reaction Ir(MeCp)(chd)* → Ir(chd)* + (MeCp)* on Ir(211), chd: 1,3-cyclohexadiene by rev-vdW-DF2 (remark: this method missed its lab check; an adsorbate's ring lies on the surface, and has nearly left its metal) → barrier height from the adsorbed reactant to the transition state 0.85 eV
CH3CH2CH2* → CH3CH2CH* + H* on the Al-terminated Ni2Al3(10-11) surface by rev-vdW-DF2 → transition-state C–H bond length for the bond being broken 1.69 angstrom, TS imaginary mode frequency with a frozen slab (absolute value) 1205 1/cm, Bader charge on the adsorbate in the transition state (net) -1.51 e, ΔE_ZPE‡ for the forward reaction -0.17 eV